{"formula": "MgGe2O4", "sg": "Imma, orthorhombic", "xc": "MACE-MPA-0 (machine-learned potential)", "shear modulus (Hill average) [GPa]": 28.30, "Young's modulus (Hill average) [GPa]": 77.87, "Poisson's ratio (Hill average)": 0.376, "longitudinal speed of sound in a polycrystal [km/s]": 5.566, "transverse speed of sound in a polycrystal [km/s]": 2.484, "elastic Debye temperature [K]": 363.6}
{"formula": "Mn4TiCaSi4", "sg": "C2/m, monoclinic", "xc": "PET-OMat-S (machine-learned potential)", "shear modulus (Hill average) [GPa]": 61.21, "Young's modulus (Hill average) [GPa]": 158.6}
{"formula": "ordered CdS0.5Se0.5", "sg": "P3m1, trigonal", "xc": "GGA-PBEsol", "shear modulus (Hill average) [GPa]": 15.93, "Young's modulus (Hill average) [GPa]": 43.68, "elastic constant C11 [GPa]": 78.96, "elastic constant C12 [GPa]": 48.10, "elastic constant C13 [GPa]": 41.22}
{"formula": "Na2O", "sg": "Fm-3m", "xc": "GGA-PBE", "shear modulus (Hill average) [GPa]": 29.70, "Young's modulus (Hill average) [GPa]": 72.91, "elastic constant C11 [GPa]": 101.6, "elastic constant C12 [GPa]": 16.06, "elastic constant C44 [GPa]": 23.19}
{"formula": "MnFeSr2O6", "sg": "Fm-3m, cubic", "xc": "PET-OMat-S (machine-learned potential)", "shear modulus (Hill average) [GPa]": 79.77, "Young's modulus (Hill average) [GPa]": 196.8, "elastic constant C11 [GPa]": 222.1, "elastic constant C12 [GPa]": 73.48, "elastic constant C44 [GPa]": 83.62, "Poisson's ratio (Hill average)": 0.233}
{"formula": "ordered Sc0.5In0.5N", "sg": "P-6m2, hexagonal", "xc": "PET-OMat-S (machine-learned potential)", "shear modulus (Hill average) [GPa]": 62.29, "Young's modulus (Hill average) [GPa]": 163.7, "elastic constant C11 [GPa]": 219.0, "elastic constant C12 [GPa]": 141.9, "elastic constant C13 [GPa]": 95.85, "elastic constant C33 [GPa]": 220.2}
{"formula": "CdBaF4", "sg": "R-3m, rhombohedral", "xc": "PET-MAD-S 1.6 (machine-learned potential)", "shear modulus (Hill average) [GPa]": 12.87, "Young's modulus (Hill average) [GPa]": 36.55, "elastic constant C11 [GPa]": 84.72, "elastic constant C12 [GPa]": 76.36, "elastic constant C13 [GPa]": 61.08, "elastic constant C33 [GPa]": 125.0}
{"formula": "FeTa2Mn", "sg": "P4/mmm, tetragonal", "xc": "SevenNet-l3i5 (machine-learned potential)", "shear modulus (Hill average) [GPa]": 32.67, "Young's modulus (Hill average) [GPa]": 93.43, "elastic constant C11 [GPa]": 276.6, "elastic constant C12 [GPa]": 188.0, "elastic constant C13 [GPa]": 194.8, "elastic constant C33 [GPa]": 287.4}
{"formula": "Al3Cu3AgPt5", "sg": "P2/m, monoclinic", "xc": "EAM (force field)", "remark": "doubtful: it relaxed to a cell whose proportions differ from the given one's by over 8%", "shear modulus (Hill average) [GPa]": 59.03, "Young's modulus (Hill average) [GPa]": 160.0, "Poisson's ratio (Hill average)": 0.356, "longitudinal speed of sound in a polycrystal [km/s]": 4.462, "transverse speed of sound in a polycrystal [km/s]": 2.112, "elastic Debye temperature [K]": 292.4}
{"formula": "L12 Au3Cu", "xc": "SevenNet-l3i5 (machine-learned potential)", "shear modulus (Hill average) [GPa]": 23.25, "Young's modulus (Hill average) [GPa]": 65.98, "elastic constant C11 [GPa]": 159.6, "elastic constant C12 [GPa]": 123.8, "elastic constant C44 [GPa]": 27.68, "Poisson's ratio (Hill average)": 0.419}
{"formula": "ordered Sn0.5Si0.5O2", "sg": "P2_1, monoclinic", "xc": "MACE-MPA-0+D3(BJ) (machine-learned potential)", "shear modulus (Hill average) [GPa]": 26.79, "Young's modulus (Hill average) [GPa]": 61.32, "Poisson's ratio (Hill average)": 0.145, "longitudinal speed of sound in a polycrystal [km/s]": 4.039, "transverse speed of sound in a polycrystal [km/s]": 2.603, "elastic Debye temperature [K]": 346.9}
{"formula": "FeCoBaAs2", "sg": "I-4m2, tetragonal", "xc": "MACE-MPA-0 (machine-learned potential)", "shear modulus (Hill average) [GPa]": 33.93, "Young's modulus (Hill average) [GPa]": 90.14, "elastic constant C11 [GPa]": 143.1, "elastic constant C12 [GPa]": 48.76, "elastic constant C13 [GPa]": 76.17, "elastic constant C33 [GPa]": 101.4}
{"formula": "SiGe", "sg": "Pmma", "xc": "GGA-PBE", "shear modulus (Hill average) [GPa]": 54.67, "Young's modulus (Hill average) [GPa]": 131.9}
{"formula": "antiperovskite PbSr3O", "xc": "GGA-PBEsol", "shear modulus (Hill average) [GPa]": 37.27, "Young's modulus (Hill average) [GPa]": 88.22, "elastic constant C11 [GPa]": 90.87, "elastic constant C12 [GPa]": 24.23, "elastic constant C44 [GPa]": 40.17, "Poisson's ratio (Hill average)": 0.183}
{"formula": "Ti2LaKO6", "sg": "Fm-3m, cubic", "xc": "GGA-PBEsol", "shear modulus (Hill average) [GPa]": 113.3, "Young's modulus (Hill average) [GPa]": 284.2, "energy relative to the Amm2 structure [meV/atom]": 55.58, "Poisson's ratio (Hill average)": 0.255, "longitudinal speed of sound in a polycrystal [km/s]": 8.111}
{"formula": "LaRuFe2O6", "sg": "R3", "xc": "SevenNet-l3i5 (machine-learned potential)", "shear modulus (Hill average) [GPa]": 41.11, "Young's modulus (Hill average) [GPa]": 112.1, "elastic constant C11 [GPa]": 214.8, "elastic constant C12 [GPa]": 127.1, "elastic constant C13 [GPa]": 103.7, "elastic constant C33 [GPa]": 157.1}